rhombohedral CdHgZn3Te5 in R3m / r2SCAN-L / harmonic mean of the directional hole effective masses: 0.214 m0
rhombohedral Ba2CuO2F in R-3m / LDA+U (remark: doubtful) / harmonic mean of the directional hole effective masses: 3.279 m0
cubic Ba2SiGeO6 in Fm-3m / r2SCAN (remark: doubtful) / harmonic mean of the directional hole effective masses: 1.017 m0
KAlSeTe in I212121 / r2SCAN / harmonic mean of the directional hole effective masses: 0.671 m0
SnHfO3 in R-3c / PBEsol / harmonic mean of the directional hole effective masses: 0.539 m0 / structural energy difference relative to the R3m form: 66.70 meV per atom
rhombohedral LiBeP in R-3m / PBEsol+D3(BJ) / harmonic mean of the directional hole effective masses: 0.325 m0 / G_Hill: 57.85 GPa / E_Hill: 138.5 GPa / elastic tensor component C11: 176.4 GPa / elastic tensor component C12: 38.55 GPa
trigonal LiSrCuF6 in P312 / mBEEF (remark: doubtful) / harmonic mean of the directional hole effective masses: 5.513 m0
Ba2ZnO2BrCl in Cm / PBEsol (remark: doubtful) / harmonic mean of the directional hole effective masses: 2.635 m0
BaSrC2O6 in Pm / PBEsol / harmonic mean of the directional hole effective masses: 2.246 m0 / G_Hill: 23.18 GPa / E_Hill: 61.21 GPa / highest Gamma-point phonon wavenumber of the calculated cell: 1441 1/cm / mixing enthalpy with respect to P21/m BaCO3 and P21/m SrCO3: 8.865 meV per atom / VRH Poisson's ratio: 0.320
monoclinic Li2SiSeS2 in Cc / LDA (remark: doubtful) / harmonic mean of the directional hole effective masses: 1.429 m0
monoclinic AsBi3P2 in Cm / HSE06+D3(BJ) (remark: doubtful: the gap is so narrow that the bands may be inverted) / harmonic mean of the directional hole effective masses: 0.203 m0
tetragonal BaPbSe2 in P4/mmm / TASK / harmonic mean of the directional hole effective masses: 0.247 m0